Calculated properties

Formula & Symmetry & Case & Functional & Remark & Result \\
\hline
CuAu-ordered GaAlAs2 & P-4m2 & Au on Ga's site, an ordered alloy & hybrid DFT (HSE06) & spin-orbit coupling matters here, and is left out; less sure for a partly filled d or f shell & E(+1/0) - E_VBM 0.25 eV; donor ionization energy (+1/0) 1.59 eV; acceptor ionization energy (0/-1) 0.54 eV; E_CBM - E(0/-1) 1.31 eV; E(-1/-2) - E_VBM 0.97 eV; E_CBM - E(-1/-2) 0.88 eV \\
m-ZrO2 & - & iron in an interstitial position (Fe_i) & hybrid DFT (HSE06) & a lower state may be missing; less sure for a partly filled d or f shell; the host's gap may be too narrow; this method missed its lab check & E(+1/0) - E_VBM 4.49 eV; donor ionization energy (+1/0) 0.77 eV; acceptor ionization energy (0/-1) 4.89 eV; E_CBM - E(0/-1) 0.38 eV \\
substrate-free 1L 1T-PtSe2 containing an intralayer Co interstitial & - & - & hybrid DFT (HSE06) & such values missed their lab check & acceptor ionization energy (0/-1) 1.38 eV; E_CBM - E(0/-1) 0.60 eV; defect level ε(0/-1) with respect to the vacuum level -4.75 eV \\
zinc-blende SiGe & - & palladium at the silicon position (PdSi), chemically ordered alloy, total spin moment of 0 μ_B in the 0 charge state and 1 μ_B in the -1 charge state & DFT (r2SCAN) & the same atoms are lower as another defect; the spin is unsure; this method missed its lab check & acceptor ionization energy (0/-1) 0.57 eV; E_CBM - E(0/-1) 0.20 eV \\
beta-Si3N4 & - & yttrium at the silicon position (YSi), net spin moment: 1 μB for charge -2, 0 μB for charge -3, metastable defect configuration for charge -2 & hybrid DFT (HSE06) & one charge is never the lowest (negative U) & E(-2/-3) - E_VBM 4.98 eV; E_CBM - E(-2/-3) 0.78 eV \\
freestanding BiOCl monolayer with one Bi vacancy & - & - & r²SCAN+rVV10 & the same atoms are lower as another defect; such values missed their lab check & acceptor ionization energy (0/-1) 0.33 eV; E_CBM - E(0/-1) 2.87 eV; defect level ε(0/-1) with respect to the vacuum level -7.39 eV \\
W_Se in free-standing monolayer 2H-WSe2 under 4% biaxial tensile strain & - & - & rev-vdW-DF2 & such values missed their lab check & acceptor ionization energy (0/-1) 1.15 eV; E_CBM - E(0/-1) -0.06 eV; defect level ε(0/-1) with respect to the vacuum level -4.27 eV \\
wurtzite AlN & P6_3mc & hydrogen at the nitrogen position (HN) & G0W0 from r²SCAN + r²SCAN relaxation energies & a charge may not be stable; the host's gap may be too narrow; not converged with the cell's size; not checked against measurements & E(-1/-2) - E_VBM 5.60 eV \\
zinc-blende InSb & F-43m & ruthenium at the indium position (RuIn) & DD-RSH-CAM & an unsure finite-size correction; spin-orbit coupling matters here, and is left out; less sure for a partly filled d or f shell; this method missed its lab check & E(+1/0) - E_VBM 0.14 eV; donor ionization energy (+1/0) 0.29 eV \\
zircon-type HfSiO4 & - & titanium at the silicon position (TiSi) & G0W0 from r²SCAN + r²SCAN relaxation energies & less sure for a partly filled d or f shell; the host's gap may be too narrow; not converged with the cell's size; not checked against measurements & acceptor ionization energy (0/-1) 6.17 eV \\
zinc-blende GaP & F-43m & hydrogen at the phosphorus position (HP) & G0W0 from r²SCAN + r²SCAN relaxation energies & not converged with the cell's size; not checked against measurements & E(+2/0) - E_VBM 0.86 eV \\
oxygen interstitial defect in a-In-Ga-O, In/Ga = 1/5 & - & site that forms a peroxide in charge state 0, with one O bonded to Ga at 2.00 and 2.02 Å and the other to Ga at 1.86 Å and In at 2.52 Å & DFT (r2SCAN) & a learned potential made the glass; not checked against measurements, and a related check on crystals missed; one site in one model & E(0/-2) - E_VBM 0.99 eV \\
BN & F-43m & tantalum in an interstitial position (Ta_i) & G0W0 from r²SCAN + r²SCAN relaxation energies & a lower state may be missing; not converged with the cell's size; spin-orbit coupling matters here, and is left out; less sure for a partly filled d or f shell; the host's gap may be too narrow; not checked against measurements & E(+1/-1) - E_VBM 4.56 eV \\
beta-SiC & - & manganese at the silicon position (MnSi), ground-state configuration in each charge state & DFT (r2SCAN) & not checked against measurements & E(+1/0) - E_VBM 1.08 eV; dε(+1/0)/dP, referenced to the VBM 10 meV/GPa; shift per unit pressure of the (+1/0) trap depth measured from the conduction band edge, EC − ET -13 meV/GPa \\
monoclinic HfO2 & P21/c & Li on Hf's site, in its lowest form at each charge & DD-r²SCAN & not checked against measurements & E(-1/-3) - E_VBM 2.09 eV; dε(-1/-3)/dP, referenced to the VBM 14 meV/GPa; shift per unit pressure of the (-1/-3) trap depth measured from the conduction band edge, EC − ET -7 meV/GPa \\
rock-salt MgO & - & boron at the oxygen position (BO) & r²SCAN with HSE06 band edges & an unsure finite-size correction; the host's gap may be too narrow & E(+5/+4) - E_VBM 1.14 eV; E_CBM - E(+5/+4) 5.40 eV; E(+4/+3) - E_VBM 1.63 eV; E_CBM - E(+4/+3) 4.91 eV; E(+3/0) - E_VBM 3.35 eV; E_CBM - E(+3/0) 3.19 eV \\
N occupying the oxygen site in a-InGaZnO4 cooled from the melt at 270 K/ps & - & O site originally coordinated by Ga (1.89 Å) and three Zn (2.04, 2.04 and 2.10 Å) & hybrid DFT (HSE06) & a learned potential made the glass; not checked against measurements, and a related check on crystals missed; one site in one model; may include the glass's own relaxation & E(+1/-1) - E_VBM 1.75 eV \\
B-Ta2O5 & C2/c & interstitial Cr & r²SCAN with HSE06 band edges & a lower state may be missing; less sure for a partly filled d or f shell; an unsure finite-size correction; the host's gap is unsure & E(+5/+4) - E_VBM 1.06 eV; E_CBM - E(+5/+4) 3.68 eV; E(+4/+3) - E_VBM 1.50 eV; E_CBM - E(+4/+3) 3.24 eV \\
corundum (Al2O3) & - & defect pair of a missing aluminum atom and hydrogen in an interstitial position (V_Al–H_i), ground-state configuration in each charge state & DD-r²SCAN & the spin is unsure; not checked against measurements & acceptor ionization energy (0/-1) 2.46 eV; dε(0/-1)/dP, referenced to the VBM 1 meV/GPa; shift per unit pressure of the (0/-1) trap depth measured from the conduction band edge, EC − ET 50 meV/GPa \\
tetragonal perovskite BaTiO3 & - & arsenic at the titanium position (AsTi) & r²SCAN with HSE06 band edges & the perfect host is probably unstable at 0 K; the host's gap is unsure; this method missed its lab check & E(+1/-1) - E_VBM 2.53 eV; E_CBM - E(+1/-1) 0.78 eV \\
free-standing 2H-WS2 monolayer with an adsorbed Ni atom & - & - & rev-vdW-DF2 & such values missed their lab check & E(+1/0) - E_VBM -0.26 eV; donor ionization energy (+1/0) 2.13 eV; defect level ε(+1/0) with respect to the vacuum level -6.19 eV \\
cristobalite-like GeSe2 & I-42d & boron in an interstitial position (B_i) & hybrid DFT (HSE06) & a lower state may be missing; the guest may have taken a host atom's site; the host's gap may be too narrow; this method missed its lab check & E(+2/+1) - E_VBM 0.48 eV; E_CBM - E(+2/+1) 2.00 eV \\
free-standing 1T-HfS2 ML with O2 in place of one S atom & - & - & r²SCAN+rVV10 & the same atoms are lower as another defect; such values missed their lab check & E(+2/0) - E_VBM -0.36 eV; E_CBM - E(+2/0) 1.99 eV; defect level ε(+2/0) with respect to the vacuum level -7.07 eV \\
HfZrO4 & Pc & manganese at the hafnium position (MnHf), atomically ordered alloy, global-minimum geometry for each charge state q & DFT (r2SCAN) & not checked against measurements & acceptor ionization energy (0/-1) 1.61 eV; dε(0/-1)/dP, referenced to the VBM 8 meV/GPa; shift per unit pressure of the (0/-1) trap depth measured from the conduction band edge, EC − ET 5 meV/GPa \\